rock-salt titanium carbide (Fm-3m) was studied in DFT (PBE) (remark: doubtful), where its Fermi velocity averaged over the Fermi surface equals 5.687 10⁵ m/s.
TiMoN2 (P-3m1) (at a pressure of 15 GPa) was studied in PW91 (remark: doubtful), where its Fermi velocity averaged over the Fermi surface equals 3.482 10⁵ m/s.
NiPt (P-6m2) was studied in DFT (PBE) (remark: doubtful), where its Fermi velocity averaged over the Fermi surface equals 2.368 10⁵ m/s.
RuIr (P-6m2) was studied in DFT (PBE), where its Fermi velocity averaged over the Fermi surface equals 5.109 10⁵ m/s.
cubic YSn3 was studied in DFT (PBE), where its Fermi velocity averaged over the Fermi surface equals 6.917 10⁵ m/s.
Within DFT (PBE), ZrN (P63/mmc) (remark: doubtful) is found to have a Fermi velocity averaged over the Fermi surface of 4.615 10⁵ m/s.
Within DFT (PBEsol), titanium disulfide (P-3m1) ((0001) biaxial strain, ε = +1.5%) is found to have a Fermi velocity averaged over the Fermi surface of 3.114 10⁵ m/s.
LiO (P42/mmc) was studied in DFT (PBE) (remark: doubtful), where its Fermi velocity averaged over the Fermi surface equals 2.843 10⁵ m/s.